Simulation summary

K$_{4}$NiSb$_{2}$S$_{8}$ (space group #2) by DFT-r2SCAN => heat of formation -0.85 eV atom⁻¹
W$_{2}$N (space group #58) by rev-vdW-DF2 => DOS within ~0.2 eV of E$_{F}$ 0.561 states/eV per atom
Cd$_{3}$STe$_{2}$ (space group #44), biaxial ε$_{∥}$ = -2%, (001) plane by AM05 => minimum optical phonon frequency ω$_{min}$ at the Γ point (imaginary modes negative) 30.68 cm^-1
CuAu$_{2}$Zn (space group #119) by DFT-r2SCAN => crystal density 14.34 g/cm³, ⟨d$_{NN}$⟩ 2.704 angstrom, lattice parameter a 3.825 angstrom, c-axis length 8.280 angstrom, mean distance between the copper site and the 12 closest atoms 2.780 angstrom
ScRuCoP2 (space group I-4m2) by PET-OMat-S (machine-learned potential) => Hill shear modulus 83.97 GPa, isotropic Young's modulus in the Voigt–Reuss–Hill (VRH) scheme 217.6 GPa, C$_{11}$ 285.6 GPa, C$_{12}$ 130.4 GPa, C$_{13}$ 114.3 GPa, C$_{33}$ 310.5 GPa
Hg4Se3Te (space group R3m) by DFT (LDA) => average volume per atom 29.5 Å^3/atom
NdOs$_{2}$Al$_{2}$B (space group #123) by DFT-r2SCAN => heat of formation -0.56 eV atom⁻¹
Fr$_{2}$Cs$_{6}$Te$_{3}$Se (space group #42) by DFT-PBEsol => conduction-band effective mass 0.30 m₀